Computed values

Ni4AlSi (Pmc21) by r²SCAN → interband part of Im ε(ω) at a photon energy of 3 eV 9.3, interband part of Im ε(ω) at a photon energy of 5 eV 8.6
Cs2LiP (Cmcm) by r2SCAN+rVV10 → cell volume per atom 34 Å3/atom
Nb6VCr (I4/mmm) by r²SCAN → mean Nb Bader volume 17.7 Å3, mean V Bader volume 13.7 Å3, mean Cr Bader volume 15.4 Å3
La2Pt3AgSn4 (P-4m2) by r²SCAN → ρ × λ (worst axis) 22.1 ×10⁻¹⁶ Ω m²
Ca5Al (Cmmm) by r²SCAN → real part of the relative permittivity at 633 nm -9.1, absorptive part ε_2 of the complex permittivity for 633 nm light 11
BeP2 (C2/c) by r²SCAN → elastic constant C46 -0.5 GPa
MoMn2Ni9 (P4/mmm) by r²SCAN → G 104 GPa, Young's modulus 266 GPa, Poisson's coefficient ν 0.28, crystallographic density D_x 8.95 g/cc, K 206 GPa, universal anisotropy index A^U 0.77
HfIn2 (Cmmm) by r²SCAN → ρ × λ (worst axis) 32.1 ×10⁻¹⁶ Ω m²